Calculated properties

Task: estimate the RPBE on rescaled r2SCAN geometries result for H diffusing interstitially in Ni₂Si (Pnma, no. 62) (remark: not checked against measurements; reaching this path from the most stable site may cost more).
Answer: classical (100) in-plane migration barrier (no ZPE) 0.40 eV and ZPE-corrected (100) in-plane migration barrier (ZPE from r2SCAN) 0.42 eV

Q: What does r2SCAN meta-GGA give for an O atom (bonded to 2 In, 1 Ga and 1 Zn; 3.44 Å from the defect) at an O vacancy (charge +2; the missing O was bonded to 2 In and 1 Zn; nearest metals Zn at 2.0 Å, In at 2.4 Å, In at 2.6 Å, In at 3.1 Å and Zn at 3.1 Å) in In-Ga-Zn oxide (amorphous, 4:2:3 metal atomic ratio) (remark: not checked against measurements; a learned potential made the glass; without the cell's charged background, about 0.2 eV higher per unit of positive charge; with the core hole its sign may differ)?
A: The O 1s binding energy shift in the initial-state approximation, relative to the O mean in the pristine film is 0.43 eV and the O 1s binding energy shift without final-state effects, relative to the same atom in the absence of the defect is -0.01 eV.

Q: What does PBE0-D3(BJ) give for gaseous ReO3(OEt)?
A: The dipole moment is 4.54 D, the highest occupied molecular orbital (HOMO) energy is -9.42 eV, the calculated HOMO/LUMO gap, ΔEH-L is 6.85 eV, the zero-point vibrational energy (ZPVE) is 211.6 kJ mol⁻¹, the standard-state entropy at 298 K is 396 J/(mol K) and the harmonic frequency of the strongest IR band is 1021 1/cm.

Q: What does LC-ωPBE-D3(BJ)/SMD//B3LYP-D4 give for the aqueous reaction HF + SiCl(OH)(OSiH3)2 → HCl + SiF(OH)(OSiH3)2 (undissociated molecules at 1 mol/L in pure water, no explicit solvent) (remark: checked against only a few measurements; the continuum hydrates HF too weakly)?
A: The change in Gibbs energy on reaction at 25 °C is -40.5 kJ mol⁻¹.

Q: What does DD-r2SCAN + one-dimensional multiphonon theory with HSE06 coupling give for interstitial H in 4H-SiC (P63mc) (net spin 0 μB at charge +1 and 1 μB at charge 0) (remark: one charge is never the lowest (negative U); one vibration describes it poorly; from an extrapolated curve; other routes probably dominate; such values missed their lab check badly, and real capture can be far faster)?
A: The electron capture cross-section σn at 300 K via direct multiphonon emission, defect charge q = +1 before capture is 8.1e-15 cm².

Task: estimate the r2SCAN molecular dynamics result for one impact of a neutral 6.8 eV Xe atom on bare Pt(111) (incident at 45° from the normal, on a line that passes 1.53 Å from Pt at the top and 1.54 Å from Pt at the top, slab at 0 K, depths below the host's highest atom, negative above it) (remark: one trajectory, not a mean).
Answer: kinetic energy of the substrate at t = 1.3 fs 0.00 eV, kinetic energy of the substrate at t = 24 fs 0.00 eV, kinetic energy of the substrate at t = 44.4 fs 0.00 eV, kinetic energy of the substrate at t = 64.9 fs 0.00 eV, kinetic energy of the substrate at t = 85.6 fs 0.01 eV and kinetic energy of the substrate at t = 107.6 fs 0.14 eV

Q: What does r2SCAN meta-GGA give for an extra Pb atom in hydrogenated amorphous silicon carbonitride (SiCN:H) with 39% H (charge 0, mean over cells' lowest sites) (remark: the glass is a bond-switching model)?
A: The Bader charge on the Pb atom is 0.83 e and the total magnetic moment is 0 μB.

Task: estimate the PBEsol on rescaled r2SCAN geometries result for a freestanding 1.17 nm (110) film of Ta (Im3̄m, no. 229) ([11̄1̄] transport, 5 ML slab, 300 K) (remark: not checked against measurements).
Answer: ballistic electrical conductance per unit transverse length 20.0 G₀/nm, ballistic conductance per unit cross-sectional area 1.33 ×10¹⁵ S/m², ratio of ballistic conductance per cross-sectional area to that of the bulk 0.741 and fraction of bulk conductivity at the same constant scattering time 0.579

Task: estimate the ωB97M-V//ωB97X-D3(BJ) result for gaseous La(OH)2 (name: dihydroxolanthanum).
Answer: weight of La-centered 6s orbitals in the vertical-ionization hole orbital 70 %, weight of La-centered 5d orbitals in the vertical-ionization hole orbital 20 %, weight of the vertical-ionisation hole orbital outside the span of the occupied free-atom shells 11 % and r_rms of the orbital vacated on vertical ionisation 2.4 angstrom

Task: estimate the harmonic transition-state theory on rev-vdW-DF2 result for the reaction CC(O)CHC(CF2)O* → CHC(CF2)O* + CCO* on Cu(111) (remark: this method missed its lab check on barriers; a lower path, on which other bonds change too, may exist).
Answer: log10 of the rate constant of the forward reaction in s⁻¹ at 200 °C 5.4, log10 of the rate constant of the forward reaction in s⁻¹ at 300 °C 6.8, log10 of the rate constant of the forward reaction in s⁻¹ at 400 °C 7.9 and lg(k_rev/s⁻¹) at 300 °C, site-normalised, unit coverages 3.5

Task: estimate the ωB97M-V//r2SCAN+rVV10 with a CCSD(T) cluster correction result for the etch step (*Ge)(*Si)SiF2 + HF(g) → (*Si)SiF3 + *GeH (HF breaking the Si-Ge back bond; once the site has reacted with 1 F2; Ge in place of one of the site's Si neighbours) on silicon (100)-(2×1) with a single fluorine on each dimer atom (simulation cell with a 1.18 nm² cross-section parallel to the surface) (remark: not checked against measurements).
Answer: energy of adsorption before the reaction step (negative if bound) -0.31 eV and reaction energy referenced to the separated reactants -1.12 eV

Task: estimate the r2SCAN on r2SCAN+rVV10 geometries result for an O atom (bonded to C, and to Ga of the surface) of intact adsorbed HCOOH on amorphous InGaZnO₄ bearing 6.9 OH groups per square nanometer (adsorption density 0.86 nm⁻²) (remark: one small patch, and a learned potential made the glass; the surface is metastable, as it has a lower form).
Answer: Q_Bader of O (ground state) -1.26 e, final-state Bader charge of O, including the core-hole charge -0.72 e and number of electrons gained by the adsorbate on core-hole formation from Bader analysis, which overestimates the charge transfer 0.23

Task: estimate the r2SCAN meta-GGA result for Al₃Zr₄ (P6/mmm, no. 191) (remark: not checked against measurements; uses lower magnetic states in which it wasn't relaxed).
Answer: Schottky formation energy per f.u. (isolated vacancies) 15.58 eV, antisite pair formation energy (non-interacting defects) 3.17 eV, formation energy of an Zr Frenkel pair (isolated vacancy and interstitial) 7.51 eV and formation energy of an Al Frenkel pair (isolated vacancy and interstitial) 6.40 eV

Task: estimate the BEEF-vdW on rescaled rev-vdW-DF2 geometries result for Cl in place of one Nb atom 4.1 Å below the Si-terminated NbSi2(10-12) surface (Cl relaxes off the site) (remark: the same calculation in rev-vdW-DF2 missed its lab check on pure metals).
Answer: substitution energy ΔE_sub (Cl source: HCl gas minus 0.5 H₂, Nb sink: solid Nb) 5.97 eV

Q: What does GGA-PBEsol give for Ru_4 cluster on the clean α-Al₂O₃(0001) surface (unreacted with the surface) (remark: the same calculation in r2SCAN+rVV10 missed its lab check; the flat form isn't level)?
A: The energy of the heaped or upright form less the flat-lying form is 1.15 eV.

Task: estimate the r2SCAN ΔSCF on r2SCAN+rVV10 geometries result for an O atom (bonded to Ru) of intact adsorbed RuO4 on amorphous Si3N4 with 4.3 NH2 and 4.3 NH per nm² (coverage 0.86 per nm²) (remark: not checked against measurements; one small patch, and a learned potential made the glass; the surface is metastable, as it has a lower form; a bond of the surface opens; less sure, as electrons probably drifted into a level that the hole pulls down; about the mean of a spin-split line).
Answer: O 1s core-level shift (CLS) from the line of O bound to Ru in gas-phase RuO₄ -5.76 eV and final-state contribution to the O 1s core-level shift relative to O bonded to Ru in gas-phase RuO₄ -2.72 eV

Q: What does ωB97X-D3(BJ) give for gaseous GaH2(NMe2) (name: (dimethylamido)dihydridogallium)?
A: The zero point energy (ZPE) is 2.626 eV.

Task: estimate the rev-vdW-DF2 result for Mo(N(CH₃)₂) on the Si-terminated Mo₃Si(110) surface.
Answer: net Bader charge of the adsorbate -0.30 e, work function change upon adsorption at one adsorbate per 1.35 nm² -0.65 eV and upper end of the adsorbate's harmonic vibrational spectrum 3007 1/cm

Q: What does r2SCAN with semicore states give for an O atom (bonded to 1 In, 1 Ga and 2 Zn at 1.93 to 2.13 Å) in In-Ga-Zn oxide (amorphous, 1:3:6 metal atomic ratio) (quenched structure 3, no defects) (remark: such values missed their lab check; a learned potential made the glass)?
A: The ¹⁷O quadrupolar coupling constant C_Q is 2.46 MHz.

Q: What does HSE06 ΔSCF on r2SCAN geometries give for an O atom (neighbours In at 2.06 Å (which has 4 O), In at 2.09 Å (5 O), In at 2.25 Å (6 O), In at 2.54 Å (7 O); 2.5 Å from the defect) at an O vacancy holding one H (charge +1; as H on metal; the missing O was bonded to 3 In; nearest metals In at 2.1 Å, In at 2.1 Å, In at 2.6 Å, In at 3.3 Å and Zn at 3.5 Å) in In-Ga-Zn oxide (amorphous, 2:1:2 metal atomic ratio) (remark: not checked against measurements; a learned potential made the glass; without the cell's charged background, about 0.2 eV higher per unit of positive charge)?
A: The EB(O 1s) − ⟨EB(O 1s, defect-free film)⟩ is 0.44 eV.

Q: What does LAK on r2SCAN geometries give for a Zn atom (bonded to 4 O; 2.55 Å from the defect) at interstitial H (charge -1; as a hydroxyl; nearest metals Zn at 2.6 Å, Zn at 2.6 Å, Zn at 2.6 Å, Zn at 2.7 Å and Zn at 2.7 Å) in gallium zinc oxide (amorphous, 2 Ga per 1 Zn) (remark: such values missed their lab check; a learned potential made the glass; metals trap two of the electrons, and in HSE06 such forms are almost never as stable as charge +1; includes a lasting rearrangement of the glass)?
A: The ⁶⁷Zn NMR quadrupolar coupling parameter C_Q is -21.8 MHz.

Task: estimate the HSE06-D3(BJ)//r2SCAN+rVV10 result for H2 adsorbed on N-MoF₅* on AlN(0001) (surface Al terminated by 75% NH₂ and 25% NH₃), formed by reaction of MoF₆ with N-H* and elimination of HF (cell footprint 1.00 nm²) (remark: not checked against measurements; the polar slab has an unscreened field; the precursor's own reaction is doubtful; the reference surface relaxed to a lower form).
Answer: adsorption energy for molecular (undissociated) adsorption, negative if favourable -0.11 eV

Task: estimate the r2SCAN+rVV10 result for GaN, layered hexagonal, buckling suppressed by constraint, Gd dopant on 16.7% of cation sites (Ga₄₀Gd₈N₄₈ SQS supercell, one configuration, coherent with wurtzite (0001) at +2% biaxial strain) (remark: not checked against measurements).
Answer: ΔE relative to the wurtzite film 376.3 meV per formula unit

Q: What does rev-vdW-DF2 give for BH₃* + Cl* → BH₂* + HCl* on Ni(111) (remark: not checked against measurements)?
A: The reaction energy for separately adsorbed reactants and products is 1.62 eV.

Q: What does DFT-LDA give for parallel-stacked bilayer MoSi₂N₄ (AbBcBbA BcCaCcB) (site order bottom to top, uppercase = anion, E_ext = D/ε0 along +z (up), fixed ions, ΔV = V_vac(top) − V_vac(bottom), bare E_ext drop excluded) (remark: not checked against measurements)?
A: The electrostatic potential step at D/ε0 = 2 V/nm is 3236.3 mV.

Task: estimate the ωB97M-V/SMD//B3LYP-D4 with no outer waters result for the aqueous conversion of [Zn(NH3)(H2O)5]²⁺ (octahedral, singlet) to [Zn(NH3)(H2O)4]²⁺ (trigonal bipyramidal, singlet) (balancing H2O in the liquid state) (remark: not checked against measurements).
Answer: ΔG° at 25 °C 8.1 kJ mol⁻¹

Task: estimate the HSE06 hybrid DFT result for Ruᵢ in polar orthorhombic HfO₂ (Pca2₁, no. 29) (most stable configuration on the diffusion path) (remark: a rival form or path lies close; a doubtful electronic state; not checked against measurements).
Answer: relaxation volume (charge state +2, electron reservoir at the VBM) 21.0 Å^3 and relaxation volume (charge state +2, electron reservoir at the CBM) 23.8 Å^3

Task: estimate the r2SCAN+rVV10 result for a capacitor at V = 0 (film: wurtzite AlN (0001), both electrodes: CoSi₂ (001) with Co termination) (8 cation planes thick, fluorite-type CoSi2 strained to fit the film, abrupt single-domain model, at the interface that the polarization points away from) (remark: not checked against measurements; an electrode reconstructed).
Answer: d_int (last cation plane of the film to first plane of the electrode) 2.15 angstrom, buckling of the first electrode layer 0.10 angstrom, Bader charge per unit area of the electrode half nearer the interface 2.82 e/nm², mean Bader charge on the outermost nitrogen atoms of the film -2.12 e and z(outermost N) − z(outermost cations) in the film (z pointing outward) 0.60 angstrom

Q: What does PBEsol + Boltzmann transport give for bcc Mo(211) roughened by 0.75 monolayer of its own atoms on random lattice sites (mean of 2 samples, 146 Å² surface cell) (remark: the same calculation in r2SCAN missed its lab check)?
A: The surface diffuseness 1 − p (0 = fully specular) is 0.758, the dρ/d(1/t) per surface in the thick-film limit, averaged over transport directions is 8.44 μΩ cm nm, the (ρ − ρ_bulk)·d per surface of a thick film, current parallel to [11̄1̄] is 7.58 μΩ cm nm and the (ρ − ρ_bulk)·d per surface of a thick film, current parallel to [011̄] is 9.30 μΩ cm nm.

Task: estimate the PBE0-D3(BJ) result for the gas-phase reaction GeMe3(nBu) → GeHMe3 + C4H8 (C4H8: 1-butene).
Answer: transition-state imaginary wavenumber (magnitude) 854 1/cm, internuclear distance of the partially broken C-H bond in the activated complex 1.698 angstrom, internuclear distance of the partially broken Ge-C bond in the activated complex 2.408 angstrom and internuclear distance of the partially formed Ge-H bond in the activated complex 1.743 angstrom

Q: What does ωB97M-V//ωB97X-D3(BJ) give for gaseous OsO (name: osmium monoxide) (remark: not checked against measurements; a ground state's spin is unsure; spin-contaminated; lacks the spin-orbit correction)?
A: The IP_ad is 8.88 eV, the electron affinity (vertical) is 1.51 eV and the adiabatic electron affinity (AEA) is 2.05 eV.

Task: estimate the HSE06 (partly with r2SCAN force constants) + T-matrix and Boltzmann transport result for Mgᵢ in InP (defect charge +2, carrier-phonon scattering not included) (remark: the same calculation in r2SCAN missed its lab check on dopants that give free carriers; the defect's scattering is probably a little low).
Answer: lattice thermal conductivity κL (300 K, 1e17 defects/cm³) 71.6 W/m·K, phononic thermal conductivity at 300 K with 1 × 10¹⁸ defects per cubic centimeter 70.3 W/m·K, κph (T = 300 K, n_def = 1 × 10¹⁹ cm⁻³) 60.7 W/m·K, lattice thermal conductivity κL (300 K, 1e20 defects/cm³) 33.7 W/m·K and lattice thermal conductivity (LTC) with 1 × 10^21 defects/cm^3 at T = 300 K 15.6 W/m·K